Computed values

crystal, space group, system, theory, remark, result
As-site-doped GaAs (F-43m) with 6.9×10²⁰ Te atoms per cm³ (3.12% of that sublattice), -, "periodic charge-neutral doping, pristine r2SCAN lattice constants, SOC not included", TASK on r²SCAN geometries, not checked against measurements, calculated band gap of the undoped host 1.550 eV
a-Al2O3 (7.2 F/nm²), -, "surface O atom (bonded to Al, and to W of the adsorbate; level with the adsorbate-free surface's top heavy atom) beside intact adsorbed WF6, adsorbed at an areal density of 0.90/nm²", r²SCAN ΔSCF on r²SCAN+rVV10 geometries, "its lab check passed, but had no case like this; one small patch, and a learned potential made the glass; the surface is metastable, as it has a lower form; a bond of the surface opens; less sure, as electrons probably drifted into a level that the hole pulls down", "core-level O 1s binding energy (from the vacuum level of the adsorbate-free surface, calibrated to one measured line) 539.01 eV; core-level O 1s binding-energy shift (relative to the substrate's own line) 1.29 eV; final-state (screening) part of the O 1s shift (relative to the substrate's own line) -0.34 eV"
alpha-quartz SiO2, No. 154, "oxygen vacancy defect, total magnetic moment 1 μB for q = +1 and 0 μB for q = 0, metastable configuration at q = +1", r²SCAN, one charge is never the lowest (negative U); such values missed their lab check, "effective phonon energy (charge +1, along the +1/0 configuration coordinate) 34 meV; relaxation energy (charge 0, from the geometry of charge +1) 2.23 eV; Huang Rhys factor (charge 0, from the geometry of charge +1) 39; effective phonon energy (charge 0, along the +1/0 configuration coordinate) 52 meV; emission width at 0 K (electron capture at charge +1) 0.80 eV"
gaseous MoFCl3, -, name: trichlorofluoromolybdenum, ωB97M-V//ωB97X-D3(BJ), -, Mo 4d share of the orbital emptied by vertical ionization 60 %; Cl 3p share of the orbital emptied by vertical ionization 32 %; F 2p share of the orbital emptied by vertical ionization 5 %; root-mean-square radius of the orbital emptied by vertical ionization 1.6 Å
the gas-phase dissociative electron attachment e⁻ + SiCl2(thf) → SiCl(thf)⁻ (as loosely held pieces) + Cl, -, thf: tetrahydrofuran, B2GP-PLYP-D3(BJ)//ωB97X-D3(BJ), not checked against measurements, thermochemical threshold energy at 0 K 3.74 eV
isolated slab with 8 metal-atom layers built from bulk ferroelectric Pca21 HfO2 in the (101) orientation, -, "polar axis c, positive face has 1 O swapped out for N and negative face gains an equal number of H⁺ per 36 Å² cell", r²SCAN+rVV10, not checked against measurements, mean bond length of O bound to 2 cations (at the polarization's negative face) 1.97 Å; mean Bader charge of O bound to 2 cations (at the polarization's negative face) -1.25 e; mean bond length of O bound to 3 cations (at the polarization's negative face) 2.13 Å; mean Bader charge of O bound to 3 cations (at the polarization's negative face) -1.32 e; mean bond length of OH bound to 2 cations (at the polarization's negative face) 2.22 Å; mean Bader charge of OH bound to 2 cations (at the polarization's negative face) -0.70 e
bare (0001) face of ruthenium, -, "reaction RuCpEt(CO)2 → C9H9O2Ru* + H* (by C-H scission; RuCpEt(CO)2 = dicarbonyl(cyclopentadienyl)(ethyl)ruthenium) at a full inhibitor layer of (dimethylamino)trimethylsilane (bound by SiMe3(NMe2) → SiC5H14N* + ½ H2; 1.9 per nm²), 10 Pa gas pressure, 1.57 nm² cell", transition-state theory on optB88-vdW//r²SCAN+rVV10, "not checked against measurements; an unconfirmed saddle; assumes that the H is carried off; the inhibitors move aside, over an unknown barrier; with estimated vibrations", "log10 of the net rate per site in s⁻¹, ignoring competing reactions (150 °C) -5.6; log10 of the net rate per site in s⁻¹, ignoring competing reactions (250 °C) -5.1; log10 of the net rate per site in s⁻¹, ignoring competing reactions (350 °C) -4.8"
bare AlN(10-10), -, "band of the Al-N stretch of N bonded to Al and two C (mixed with the motion of the slab's own bonds; one mode per cell) at the reacting site after the step SiMe3(NMe2) → SiMe3* + NMe2*, supercell cross-section 0.9 nm²", GGA-PBEsol, not checked against measurements; the product may have lower forms, "infrared intensity (per cell, field normal to the surface) 0.8 km/mol"
the reaction 1/2 [RhCl(PF3)2]2(g) + 1/4 CH3OH(g) → Rh(s) + 2 PF3(g) + 1/4 CO(g) + HCl(g), -, -, ωB97M-V with measured sublimation enthalpies, this method missed its lab check, reaction enthalpy at 298 K 0.82 eV
surface decomposition of CH3NH* to CH3N* + H* on the Si termination of CoSi2(111), -, -, harmonic transition-state theory on optB88-vdW//rev-vdW-DF2, the same calculation in rev-vdW-DF2 missed its lab check on barriers, "log10 of the forward rate constant in s⁻¹ (200 °C) -0.5; log10 of the forward rate constant in s⁻¹ (300 °C) 2.0; log10 of the forward rate constant in s⁻¹ (400 °C) 3.7; log10 of the backward rate constant in s⁻¹ (300 °C, per site at unit coverages) 6.3"
SiBr2I* decomposition to SiBrI* + Br* on the Si termination of C49-TiSi2(021) in the a < c < b cell setting, -, -, optB88-vdW//rev-vdW-DF2, not checked against measurements; the surface itself rearranges; a bond is so stretched that an adsorbate may be little more than its pieces, reaction energy (each species adsorbed separately) -0.50 eV
As-site-doped InAs (F-43m) with 6.6×10²⁰ Te atoms per cm³ (3.7% of that sublattice), -, "neutral dopants in a periodic supercell, lattice constants fixed at the undoped r2SCAN+rVV10 values, without SOC", TASK on r²SCAN geometries, the same calculation in HSE06 missed its lab check, calculated change in the band gap on doping (between the host-like band edges) 0.027 eV
V_O near an interface of Hf0.5Zr0.5O2/SiO2/Si(001), -, "0.8 Å into the amorphous SiO2 from interface 3, the second interface of SiO2 with Hf0.5Zr0.5O2, at a site bonded to 1 Hf + 1 Si + 1 Zr, Fermi level at the VBM of Si, against O2 molecules", HISS, one site in one model; not checked against measurements, formation energy (charge +1) 6.07 eV
O vacancy near the interface of SiO2 on polar Al0.25Ga0.75N surfaces, -, "1.0 Å into the amorphous SiO2 from interface 1, the metal face, (0001), of Al0.25Ga0.75N against SiO2, total charge 0, reaction: the O vacancy + H2 → 2 H on its cations", HSE06 + transition-state theory with a kT/h prefactor, one path at one site in one model; the reactants have a lower arrangement; not checked against measurements, log10 of the zero-point-corrected forward rate per second (at 125 °C) 7.2; log10 of the zero-point-corrected forward rate per second (at 400 °C) 9.8
alpha-quartz GeO2, -, "germanium vacancy defect, charge -1, spin 1/2, about C1 symmetry, nucleus: O with 1 O at 1.45 Å and 1 Ge at 1.81 Å, part of the defect, 2.9 Å from the atom with the most spin", r²SCAN on HSE06 geometries, this charge is never the stable one, quadrupole coupling eQVzz/h of ¹⁷O -18.2 MHz; net spin on the atom (in its Voronoi cell) 0.007 electrons
organosilicate glass (SiCOH) with 25% of the bridging O atoms replaced by CH2 (Si32C16O48H32 supercell), -, "one Ne atom, at rest in the lowest-energy site of one cell, centered 2.73 Å from the nearest atom of the pristine glass, shortest contact Ne–H 2.74 Å", r²SCAN+rVV10, the glass is a bond-switching model, Bader charge of Ne -0.02 e; largest displacement of an atom of the glass 0.03 Å; strain energy of the glass 0.00 eV
InGaZnO4 in a low-density amorphous state at 4.75 g/cm³, -, "Zn atom (bonded to 4 O; 3.73 Å from the defect) at interstitial H (charge -1; as H on metal; nearest metals In at 1.7 Å, Ga at 2.8 Å, Ga at 3.5 Å and Zn at 3.7 Å)", HSE06 on r²SCAN geometries, such values missed their lab check; a learned potential made the glass; usually not the lowest form at this charge, quadrupole coupling C_Q of ⁶⁷Zn 44.4 MHz
CoLuC2, No. 38, r2SCAN-optimized geometry with lattice parameters a < b < c, PBEsol + Boltzmann transport with a constant mean free path, the same calculation in r2SCAN missed its lab check; a component's sign depends on the scattering that is assumed; so anisotropic that a polycrystal's value can lie far from the mean, ordinary weak-field Hall coefficient at 295 K (negative if electron-like) (field along a) 6.91 ×10⁻¹⁰ m³/C; ordinary weak-field Hall coefficient at 295 K (negative if electron-like) (field along b) 1.55 ×10⁻¹⁰ m³/C; ordinary weak-field Hall coefficient at 295 K (negative if electron-like) (field along c) -5.23 ×10⁻¹⁰ m³/C; ordinary weak-field Hall coefficient at 295 K (negative if electron-like) (averaged over directions) 1.07 ×10⁻¹⁰ m³/C
H⁻ + Sn(NH2)2⁺ ion-pair channel of gas-phase SnH(NH2)2 under electron impact, -, -, r²SCAN-D4//ωB97X-D3(BJ), not checked against measurements, thermochemical threshold energy at 0 K 8.80 eV
a-In–Ga–Zn–O with cation ratio In:Ga:Zn = 5:1:3, -, "O atom (bonded to 1 In and 3 Zn; 2.61 Å from the defect) at an O vacancy holding two H (charge 0; as two H on metals; the missing O was bonded to 3 In and 1 Zn; nearest metals In at 2.0 Å, In at 2.5 Å, Zn at 2.5 Å, In at 2.7 Å and In at 2.8 Å)", r²SCAN, such values missed their lab check; a learned potential made the glass; includes a lasting rearrangement of the glass, quadrupole coupling C_Q of ¹⁷O -2.67 MHz; field-gradient asymmetry η 0.63
diamond cubic Si, -, "complex of iron at an interstitial site and substitutional boron, defect charge 0, point group C3v", HSE06 at r²SCAN's lattice, further local modes may be missing, "mean distance from B to 4 Si neighbours (for the defect's B, 64-site cell, one k-point) 2.118 Å"
Al(N(CH3)2)(Me-amd)_ad → Al(Me-amd)_ad + N(CH3)2_ad on an Al3Sc(111) slab with a mixed Al/Sc top layer, -, "Me-amd: N,N'-dimethylacetamidinate", rev-vdW-DF2, this method puts whole depositions too far uphill, reaction energy (each species adsorbed separately) 0.61 eV
the gas-phase dissociation AsF2Br → AsF2 + Br, -, -, CCSD(T)//ωB97X-D3(BJ), not checked against measurements, bond dissociation energy at 0 K 2.82 eV
Ag, No. 225, "unsupported (111) film with a thickness of 0.47 nm, made, 2-atomic-layer-thick film", RPBE on rescaled r²SCAN geometries, not checked against measurements, excess energy over the bulk crystal (0 K) 0.258 eV/atom; excess energy per nominal surface area (0 K) 0.54 J/m²